DFT results

formula & system & method & remark & ¹⁷O NMR quadrupolar coupling parameter C_Q [MHz] \\
\hline
a-InGaZnO$_4$ (cooling rate 3 K/ps) & O atom (bonded to 1 In, 2 Ga and 1 Zn; 3.77 Å from the defect) at an O vacancy holding two H (charge 0; as two H on metals; the missing O was bonded to 3 Ga; nearest metals Ga at 1.6 Å, Ga at 2.1 Å, Ga at 2.8 Å, Ga at 2.9 Å and Zn at 3.3 Å) & LAK on r2SCAN geometries & such values missed their lab check; a learned potential made the glass; includes a lasting rearrangement of the glass & -2.45 \\